First-principles data

Y8SnSb3Te4 (space group R-3m) | r2SCAN+SOC | density of states within about 0.4 eV of the Fermi level 0.335 states/eV per atom
Cd3Se2Te (100) (space group Imm2), 13.2 Å thin film | DFT-LDA (remark: doubtful: it includes the strain energy of another functional's geometry) | surface energy 0.38 J/m2
V3Ta2TiC3 (space group P3m1), N_C center (site 2 of 3), 16.7% N-doped | r²SCAN | lattice constant a 2.989 Å | lattice constant c 14.11 Å | mean distance from the doped site to its 6 nearest neighbours 2.087 Å | change in volume per atom -0.543 %
magnesium orthostannate (Mg2SnO4) (space group Cmc21) | MACE-MPA-0 (machine-learned potential) | energy of formation -2.33 eV/atom
Al4Mg2Sr3 (010) (space group C2/m), 4.8 Å thin film | SevenNet-0 (machine-learned potential) | surface energy 0.42 J/m2
Al3Ni2La (space group P6/mmm), Sr_La center, sublattice concentration 1/9 | GGA-PBEsol | substitution energy 1.19 eV
As3Se4 (space group R-3m), sheet, 2 layers | r2SCAN+rVV10 | work function 4.53 eV
CoNbSi (001) (space group P4/nmm), 6.2 Å thin film | GGA-PBEsol | work function 3.59 eV
uranium difluoride dioxide (UO2F2) (space group R-3m), nanosheet, thickness 1 layer | HISS | electron affinity 4.78 eV
In2CuNiPd (space group P3m1), neutral In_Pd center, 30-site supercell | r²SCAN | mean outward shift of the defect site's first shell of neighbours 0.084 Å | largest shift of a host atom 0.266 Å
BaTiH4 (space group R-3m) | PBEsol+DMFT (remark: doubtful: the cell's symmetry or starting geometry may have kept it from a lower structure) | largest lasting moment of a d shell in the paramagnet 0.683 μB | largest instantaneous moment of a d shell 1.781 μB
CoTeS (space group P3m1), sheet, 1 layer | rMS-RPBEl (remark: doubtful: it includes the strain energy of another functional's geometry) | energy of formation -0.22 eV/atom
dibismuth tetroxide (BiO2) (space group Pnna) | revM06 | computed widest gap near the Fermi level 4.048 eV | computed gap between filled and empty levels 4.048 eV; vs measured: BiO2 (monoclinic, C2/c): optical gap 2.0 eV (powder, UV-Vis diffuse reflectance)
Mo11Ti (010) (space group Cmmm), 13.2 Å thin film | GGA-PBEsol | surface energy 3.10 J/m2
SnGaAu3 (space group P21/m) | r²SCAN | density of states within about 0.2 eV of the Fermi level 0.328 states/eV per atom
RuTa2 (001) (space group I4/mmm), 14.5 Å thin film | r2SCAN+SOC | computed band gap 0.00 eV